Computed values

Crystal  Symmetry  Case  Theory  Remark  Result
Si  -  Ge_Si-Siᵢ, μ_tot(q = +1) = 1 μB, μ_tot(q = 0) = 0 μB, q = 0 in a metastable atomic configuration  r2SCAN meta-GGA  one charge is never the lowest (negative U); it has rearranged away from the named sites  mass-weighted displacement ΔQ between the charge states (+1/0) 4.48 amu^½ Å; largest displacement of an atom between the charge states (+1/0) 0.78 Å
3C-SiC  #216  O_C, net spin moment: 0 μB for charge +2, 1 μB for charge +1  DD-r2SCAN  -  mass-weighted displacement ΔQ between the charge states (+2/+1) 0.22 amu^½ Å; largest displacement of an atom between the charge states (+2/+1) 0.01 Å
ordered Hf₀.₅Zr₀.₅O₂  #7  V_O-Hᵢ, O site, CN = 2 Hf + 1 Zr, ⟨d⟩ = 2.11 Å, M = 0 μB (q = +3) and 1 μB (q = +2)  r2SCAN meta-GGA  one charge is never the lowest (negative U); the pair isn't bound at some charges  mass-weighted displacement ΔQ between the charge states (+3/+2) 3.53 amu^½ Å; largest displacement of an atom between the charge states (+3/+2) 0.23 Å
quartz (SiO₂)  #154  C_O-P_Si, net spin moment: 1 μB for charge 0, 0 μB for charge -1  DD-r2SCAN  -  mass-weighted displacement ΔQ between the charge states (0/-1) 1.83 amu^½ Å; largest displacement of an atom between the charge states (0/-1) 0.17 Å
GaN  -  P_N-Fᵢ, μ_tot(q = +2) = 1 μB, μ_tot(q = +1) = 0 μB, q = +1 in a metastable atomic configuration  HISS  it has rearranged away from the named sites; one charge is never the lowest (negative U)  mass-weighted displacement ΔQ between the charge states (+2/+1) 2.74 amu^½ Å; largest displacement of an atom between the charge states (+2/+1) 0.34 Å